Calculated properties

formula, space group, case, method, mean atomic volume [Å³/atom]
Ca2Ge3InIr4, No. 115, -1.2% uniaxial deformation along [001], PBEsol, 18.4
Fe3Pd5, No. 65, antiferromagnetic order between adjacent (100) planes, r2SCAN, 14.1